First-principles data

ScAlCO (P6_3mc, No. 186) was studied in r²SCAN (remark: without LO-TO splitting), where its top optical phonon equals 829 cm-1.